DFT results

With rev-vdW-DF2, we obtain for an adsorbed Cl atom on NiAl(100) with Al termination (most favorable site, 1.5 Cl atoms nm⁻²) a Cl height above the topmost atoms of the clean surface of 2.33 Å, a nearest Cl–Al separation of 2.18 Å and a q_Bader(Cl) of -0.84 e.